DFT results

MoSnPt3Se10 in P3m1 was studied in r2SCAN, where its density of states within about 0.4 eV of the Fermi level equals 0.240 states/eV per atom.

Sc5HfN6 in C2/m was studied in SCAN, where its density of states within about 0.4 eV of the Fermi level equals 0.122 states/eV per atom.

Within PBEsol, W2Ir3Ru3 in P-3m1 is found to have a density of states within about 0.4 eV of the Fermi level of 0.578 states/eV per atom, a shear modulus (Hill average) of 221.2 GPa, a Young's modulus (Hill average) of 552.6 GPa, an elastic constant C11 of 671.0 GPa, an elastic constant C12 of 214.1 GPa and an elastic constant C13 of 200.0 GPa.

Within r2SCAN, Mo4Au3O12 in Im-3 (at the lattice parameters of Mo4Cu3O12) is found to have a density of states within about 0.4 eV of the Fermi level of 0.282 states/eV per atom.

In5GaN5As in Cm (+2% biaxial strain in the (001) plane, other dimensions held) was studied in r2SCAN, where its density of states within about 0.4 eV of the Fermi level equals 0.062 states/eV per atom, its energy relative to the unstrained cell equals 10.29 meV/atom and its mean in-plane stress, positive in tension equals 4.961 GPa.

Within vdW-DF-cx, La4GeAsSe2 in P2/m is found to have a density of states within about 0.4 eV of the Fermi level of 0.330 states/eV per atom.

Within rVV10, Zr4Ti4CuAg3 in I4mm is found to have a density of states within about 0.4 eV of the Fermi level of 0.981 states/eV per atom.

Mo5Ge3 in I4/mcm (-1.5% [001] uniaxial strain) was studied in HSE06, where its density of states within about 0.4 eV of the Fermi level equals 0.483 states/eV per atom.

Within WC, CaRu4Sb12 in Im-3 (remark: doubtful: the average over energy may be far from the value at the Fermi level itself, and can even change the other way) is found to have a density of states within about 0.4 eV of the Fermi level of 0.647 states/eV per atom.

HfZrV4 in Cm was studied in optPBE-vdW, where its density of states within about 0.4 eV of the Fermi level equals 1.638 states/eV per atom.

AgCuHgGeSe4 in Ama2 (-2.4% [100] uniaxial strain) was studied in PBEsol, where its density of states within about 0.4 eV of the Fermi level equals 0.377 states/eV per atom, its energy relative to the unstrained cell equals 1.641 meV/atom and its uniaxial stress, positive in tension equals -0.827 GPa.

Within MS1, Ta4CrFe3 in I4/mmm (I4/mmm chemical order, 42% hetero-pairs) is found to have a density of states within about 0.4 eV of the Fermi level of 0.584 states/eV per atom, a spin polarisation near the Fermi level of 46.30 % and a largest spin moment on one atom of 1.400 μB.

VMnCo4Ga2 in R-3m (R-3m order with 100% unlike pairs) was studied in r2SCAN, where its density of states within about 0.4 eV of the Fermi level equals 0.462 states/eV per atom, its spin polarisation near the Fermi level equals 42.67 % and its largest spin moment on one atom equals 3.300 μB.

Within r2SCAN+D3(BJ), HfZrV2Se8 in P2/m (pressurized to 3 GPa) is found to have a density of states within about 0.4 eV of the Fermi level of 0.391 states/eV per atom, a spin polarisation near the Fermi level of 65.56 % and a largest spin moment on one atom of 1.436 μB.

Zn2SnPbAs2Sb2 in C2 was studied in PBEsol, where its density of states within about 0.4 eV of the Fermi level equals 0.152 states/eV per atom.

Y2BiTe in R-3m was studied in TM, where its density of states within about 0.4 eV of the Fermi level equals 0.425 states/eV per atom.